Simulation summary

Calculations on CrHfAs2 (space group P-3m1) (-1% biaxial strain in the (0001) plane) with r2SCAN+SOC yield a net magnetization of 0.00 μB/atom.
With GLLB-SC, we obtain for tetragonal BeCdSi2P4 (space group I-4) an electron band mass of 0.36 mₑ.
Calculations on rhombohedral Zr2InAs (space group R3m) with DFT (PBEsol) yield a DOS near EF (about ±0.2 eV) of 0.521 states/eV per atom and a mean carrier speed at the Fermi energy of 3.706 10⁵ m/s.
With DFT (PBEsol), we obtain for FeCoNi4 (space group Pmm2) a DOS near EF (about ±0.4 eV) of 1.130 states/eV per atom, a spin polarization near EF of -54.28 % and a largest local magnetic moment (spin contribution) of 2.623 μB.
Calculations on cubic MnPd2In (space group Fm-3m) with r2SCAN meta-GGA (remark: without LO-TO splitting) yield a highest optical phonon frequency at Γ of 183 cm-1.
With r2SCAN meta-GGA, we obtain for monoclinic InGa6P4Sb3 (space group Cm) a mean atomic volume of 24.3 Å³/atom.
With r2SCAN meta-GGA, we obtain for Cs3KAu2AsP (space group Pm) an E_form of -0.59 eV per atom.
Calculations on monoclinic AlIn3Sn2S2 (space group C2) with MACE-MPA-0 (machine-learned potential) yield a lowest optical phonon frequency at Γ (imaginary shown as negative) of 45.79 cm-1.
Calculations on rhombohedral LiScAlBiO6 (space group R3) (-3% uniaxial strain along [1-100]) with DFT (PBEsol) (remark: without LO-TO splitting) yield a highest optical phonon frequency at Γ of 680 cm-1.
Calculations on hexagonal LiSrAs (space group P63/mmc) with SOGGA11 yield an electron band mass of 0.21 mₑ.
With r2SCAN meta-GGA, we obtain for zincblende CuBr (at 1 GPa) a calculated minimum direct band gap of 0.934 eV. Measurements on CuBr (F-43m) at ambient pressure find a band gap of 2.94 eV (298 K).
Calculations on tetragonal Rh4Au (space group I4/m) with HSE06 hybrid DFT yield a calculated energy gap of 0.00 eV.